DFT results

- LiTlC (space group F-43m): WC Voigt–Reuss–Hill shear modulus 57.84 GPa, modulus of elasticity (Hill average) 140.6 GPa, C11 188.4 GPa, C12 29.14 GPa, C44 46.60 GPa, Voigt-Reuss-Hill Poisson ratio ν_VRH 0.215
- TiWSi2C4 (space group P3m1): PET-OMAD-S (machine-learned potential) Voigt–Reuss–Hill shear modulus 70.41 GPa, modulus of elasticity (Hill average) 189.5 GPa, C11 340.3 GPa, C12 123.9 GPa, C13 130.5 GPa, C33 396.2 GPa
- WMoRu (space group P4/nmm): SevenNet-l3i5 (machine-learned potential) Voigt–Reuss–Hill shear modulus 72.37 GPa, modulus of elasticity (Hill average) 199.3 GPa, C11 318.6 GPa, C12 259.7 GPa, C13 239.2 GPa, C33 314.9 GPa
- Sc2GaN3 (space group P2_1/m): PET-OMAD-S (machine-learned potential) Voigt–Reuss–Hill shear modulus 115.4 GPa, modulus of elasticity (Hill average) 292.2 GPa, Voigt-Reuss-Hill Poisson ratio ν_VRH 0.266, longitudinal acoustic velocity (polycrystalline average) 8.289 km s⁻¹, aggregate shear-wave velocity VS 4.679 km s⁻¹, Debye characteristic temperature from elastic data 705.6 K